DFT results

Within HISS, Hf₂Sr₂PbBaS₈ in Amm2 is found to have a calculated E_g of 2.02 eV. Within N12-SX, the Y₂RbCsSe₄ (112̄0) surface in P6̄m2 (10.4 Å slab) is found to have a calculated E_g^dir of 2.752 eV. Within MGGAC, a neutral Y vacancy in Ga₆RhY₂ in P3̄ (supercell of 27 atoms) is found to have an electronic density of states near the Fermi level (within about 0.4 eV) of 0.461 states/eV per atom. An As-on-Mg substitution in bridgmanite (MgSiO₃) (1/8 substitution) was studied in HISS, where its calculated energy of the lowest unoccupied state relative to the highest occupied state equals 3.094 eV, its net magnetic moment of the simulation cell (spin only) equals 1 μB and its highest spin magnetic moment among all atomic sites equals 0.295 μB.